ZrPtGa (P-62m) was studied in r2SCAN meta-GGA, where its unscreened plasma energy of free electrons equals 3.22 eV, its least unscreened plasma energy over polarisations equals 0.84 eV, its lowest plasmon equals 15.54 eV, its sunlight absorbed by an opaque piece equals 46 %, its daylight through a 10 nm film equals 16 % and its width of hyperbolic range equals 0.53 eV.